DFT-HSE06 gives KNaSO4 in P-3m1 a computed Eg of 7.2 eV.
DFT-HSE06 gives FeNbSe3 in P2_1/m a computed Eg of 0.0 eV.
DFT-HSE06 predicts that C2H9GaN2 in Cc has a computed Eg of 5.3 eV.
r2SCAN+rVV10 predicts that KBiMgSe3 in P2_1/m has a computed Eg of 2.0 eV.
DFT-HSE06 gives PuCl5F in Imm2 a computed Eg of 0.0 eV.
DFT-HSE06 gives cubic double perovskite Ba2GdRuO6 a computed Eg of 2.2 eV.
DFT-HSE06 gives KMnBr2F in P4/mmm a computed Eg of 5.0 eV.
GW (G0W0 from r2SCAN) gives Sr6SeS5 in C2/m a computed Eg of 4.3 eV.
DFT-HSE06 gives RbAgTeCl6 in P312 a computed Eg of 3.7 eV.
DFT-HSE06 gives NiCrN2 in I-42d a computed Eg of 0.0 eV.
DFT-HSE06 predicts that C11H9N3 in P-1 has a computed Eg of 3.5 eV.
DFT-HSE06 predicts that CoPuO4(OH)2 in P-1 has a computed Eg of 2.6 eV.